Calculated properties

| compound | space group | case | theory | result | lab value |
|---|---|---|---|---|---|
| InGaO3 | P63/mmc | temperature: 300, grain: 20 | Boltzmann equation in PET-MAD, on a structure that the potential relaxed and DFT didn't | direction-averaged κ_L for 20 nm grains at room temperature from the phonon BTE with an MLIP 6.94 W m-1 K-1 | - |
| CdZn₃Sb₂Te₃ | P222₁, #17 | - | r2SCAN+rVV10 | G 20 GPa; elastic modulus (E) 52 GPa | - |
| Zr(SeO₃)₂ | Pa3̄, #205 | - | r2SCAN+rVV10 | density 3.72 g/cm^3; cohesive energy 4.96 eV per atom | Zr(SeO3)2 (phase not stated): density 4.3 g/cm³ |
| BeV₂O₄ | P2₁/c, #14 | - | r2SCAN+U | maximum atomic magnetic moment μ_max 1.58 μ_B; μ_0M_s 0.71 T; energy by which FM order is favored over the best competing order 1 meV per magnetic atom | - |